Formula; Symmetry; Case; Theory; Volume [Å³ per atom]
PtVTi2N; No. 123; (110) in-plane biaxial strain of -1%; vdW-DF-C09; 12.7
CdHg2SeTe2; No. 156; -; r²SCAN; 33.3